DFT results

| formula | space group | method | result |
|---|---|---|---|
| In1 Mg1 Y2 | P4/mmm | r²SCAN | nearest neighbours (Y–In) 3.26 Å; nearest neighbours (Y–Mg) 3.26 Å |
| Co3 Nb2 Ni3 | Pmmm | r²SCAN | nearest neighbours (Nb–Co) 2.52 Å; nearest neighbours (Co–Ni) 2.53 Å; nearest neighbours (Ni–Ni) 2.54 Å |